At the r2SCAN+rVV10+SOC level, a neutral gold vacancy defect (site 3 of 3) in La₂Au₄AgGe₃ (P4̄m2) (30-atom supercell) shows a density of states within about 0.4 eV of the Fermi level of 0.402 states/eV per atom.

At the DFT (PBEsol) level, ordered WGe₀.₅Si₁.₅ (P2₁/m) shows a volume of 13.7 Å³ per atom.

According to HISS, the (110) surface plane of LiNbIrAl (F4̄3m) (thickness t = 8.6 Å) has a theoretical band gap of 0.00 eV.

According to r2SCAN+D3(BJ), Nb8CuRh7 (Fmmm) (close pair) has a density of states within about 0.4 eV of the Fermi level of 0.801 states/eV per atom and an interaction energy of the pair (negative for attraction) of 0.058 eV.

According to MACE-MPA-0 (machine-learned potential), MnCdAl₄O₈ (F4̄3m) has a shear modulus (Hill average) of 67.05 GPa, a Young's modulus (Hill average) of 178.3 GPa, a highest zone-centre vibration of the computed cell of 764.2 cm⁻¹, an energy of mixing from CdAl2O4 and MnAl2O4 in the Fd-3m structure of 13.62 meV/atom, a Poisson's ratio (Hill average) of 0.330 and a longitudinal speed of sound in a polycrystal of 7.633 km/s.

According to rev-vdW-DF2, the (101̄0) surface plane of BaAu₅ (P6/mmm) (thickness t = 12.0 Å) (remark: doubtful: it includes the strain energy of another functional's geometry) has a surface energy of 1.08 J/m².

According to DFT (PBEsol), the (101̄0) surface plane of Zr₆VGa₂ (P6̄2m) (thickness t = 13.0 Å) has a mean distance to the nearest neighbour of 2.763 Å, a distance between the film's outermost nuclei of 11.22 Å and a shortest distance between two atoms of 2.639 Å.

According to SOGGA, Ca₃AlO (Pm3̄m) has a density of states within about 0.4 eV of the Fermi level of 0.547 states/eV per atom.

According to r2SCAN meta-GGA, V₄MoPt₅ (P4/mmm) has a lattice constant a of 2.688 Å, a lattice constant c of 19.69 Å, a density of 14.88 g/cm³, a mean distance to the nearest neighbour of 2.688 Å and a shortest distance between two atoms of 2.688 Å.

At the PET-MAD-S 1.6 (machine-learned potential) level, the (101) surface plane of Ca₄InSb (P4/mmm) (thickness t = 17.2 Å) shows a surface energy of 0.53 J/m².

At the HSEsol level, the (100) surface plane of CuBiSF₂ (Cmcm) (thickness t = 3.8 Å) shows an electron affinity of 2.94 eV.

At the HSE06 hybrid DFT level, a neutral rhodium vacancy defect (site 2 of 3) in Rh₅NiIn₆ (P2/m) (24-atom supercell) shows a density of states within about 0.4 eV of the Fermi level of 0.332 states/eV per atom.

According to optB88-vdW, Rb substituting for K in KNbO3 (Amm2) (1 in 6) (remark: doubtful: it includes the strain energy of another functional's geometry) has a substitution energy of 0.32 eV.

According to DFT-LDA, Au5AgGa (P4/mmm) has a density of states within about 0.4 eV of the Fermi level of 0.292 states/eV per atom.

At the DFT-LDA level, SrRhAs (P63/mmc) shows a density of states within about 0.2 eV of the Fermi level of 0.871 states/eV per atom.

At the PET-OMat-S (machine-learned potential) level, B1 cadmium sulfide shows a shear modulus (Hill average) of 32.75 GPa, a Young's modulus (Hill average) of 84.30 GPa, an elastic constant C11 of 109.2 GPa, an elastic constant C12 of 44.04 GPa, an elastic constant C13 of 44.71 GPa and an elastic constant C33 of 108.4 GPa. In experiments on CdS (P63mc), the shear modulus is 15 GPa and the Young's modulus is 45 GPa.

At the r2SCAN meta-GGA level, the (112̄0) surface plane of Sc₄InGeC₂ (P6̄m2) (thickness t = 4.9 Å) (remark: doubtful) shows a density of states within about 0.2 eV of the Fermi level of 0.299 states/eV per atom.

At the PET-MAD-S 1.6 (machine-learned potential) level, neutral antisite germanium on the silicon sublattice (next to 1 Ge and 3 Sn) in Sn₅Ge₃Si₆ (P1) (28-site supercell, all Δμ = 0 relative to the elemental phases) shows a defect formation energy of -0.17 eV.

At the HSE06 hybrid DFT level, TiMo₂Al (F4̄3m) (remark: doubtful: it includes the strain energy of another functional's geometry) shows an energy of formation of -0.21 eV per atom.

According to TASK, the (100) surface plane of Ca₂CrN₃ (P1̄) (thickness t = 9.4 Å) has a theoretical smallest direct gap of 1.153 eV.

According to DFT (PBEsol), MnCo2Sn (Fm-3m) has a theoretical band gap of 0.00 eV.

According to r2SCAN+SOC, Hf₄SiP (P4/mcc) (remark: doubtful: it includes the strain energy of another functional's geometry) has an energy of formation of -0.93 eV per atom.

According to DFT-LDA, neutral antisite iridium on the silver sublattice (site 2 of 3) in Sc₆IrAg₅ (C2/m) (36-site supercell, all Δμ = 0 relative to the elemental phases) (remark: doubtful: it includes the strain energy of another functional's geometry) has a defect formation energy of -1.24 eV.

According to r2SCAN meta-GGA, Cd substituting for Al in NbCo4Al (F-43m) (1 in 4) has a lattice constant a of 6.721 Å, a mean distance from the doped site to its 16 nearest neighbours of 2.841 Å and a change in volume per atom of 1.460 %.

At the r2SCAN meta-GGA level, the (001) surface plane of Ni₄CuSe₈ (F4̄3m) (thickness t = 14.8 Å) shows a density of states within about 0.2 eV of the Fermi level of 0.530 states/eV per atom.

According to DFT (PBEsol), Zr₃Pt₂AuAl₃ (P6̄2m) has an elastic constant C33 of 205.8 GPa, an elastic constant C44 of 86.48 GPa, a Poisson's ratio (Hill average) of 0.325, a longitudinal speed of sound in a polycrystal of 4.967 km/s, a transverse speed of sound in a polycrystal of 2.532 km/s and an elastic Debye temperature of 323.9 K.

According to DFT (PBEsol), Al substituting for Pt (site 1 of 5) in NbPt12Zn3 (P4/mmm) (1 in 24) has a density of states within about 0.4 eV of the Fermi level of 0.641 states/eV per atom.

At the DFT-LDA level, Cu substituting for Ge in a sheet of Ge2AlTaO6 (1 in 6) shows a work function of 6.03 eV.

At the HSE06 hybrid DFT level, a gallium dopant on a germanium site in stannite-type copper cobalt germanium sulfide (1 in every 4 substituted) (remark: not the ground state; doubtful: the moment doesn't fit the electron count, so bands are partly filled on this k-mesh) shows a theoretical widest gap near the Fermi level of 1.121 eV, a theoretical gap between filled and empty levels of 0.000 eV, a net spin moment of the cell of 11.5 μB and a largest spin moment on one atom of 2.495 μB.

According to HSE06 hybrid DFT, the (100) surface plane of In₆PSb₅ (C2) (thickness t = 13.6 Å) has an electron affinity of 3.91 eV.

According to r2SCAN+D3(BJ), the (110) surface plane of Ti₃CuZn₂ (P4/mmm) (thickness t = 3.9 Å) has a theoretical band gap of 0.00 eV.

At the r2SCAN meta-GGA level, neutral antisite platinum on the palladium sublattice (site 3 of 3) in Fe₄PtPd₃ (Pmma) (32-site supercell, all Δμ = 0 relative to the elemental phases) shows a defect formation energy of -0.43 eV.